Calculated properties

Task: estimate the HSE06 at r²SCAN's lattice result for Si incorporated on the Ga sublattice adjacent to a H interstitial defect in CuAu-type In0.5Ga0.5As (In and Ga in alternate (001) planes (the real alloy is mostly random), charge 0, Cs symmetry, local vibrational mode: the 3rd highest of 5, a bend or wag of H across its bond to Si).
Answer: harmonic wavenumber (64-site cell, one k-point) 824 cm-1

Task: estimate the HSE06 result for an O atom (bonded to 1 Al at 1.74 Å, 1 Zn at 2.04 Å and 1 In at 2.12 Å; 2.7 Å from the defect's centre; 0.7 Å into the amorphous In3GaZn2O8 from the interface) at an O vacancy (charge +2; 2.8 Å into the amorphous In3GaZn2O8 from the interface) in a stack of amorphous In3GaZn2O8 with an amorphous Al2O3 overlayer (remark: one small model of the interface; includes a wider rearrangement of the stack; atoms move off their sites).
Answer: intrinsic-atomic-orbital (IAO) charge of O (ground state) -1.00 e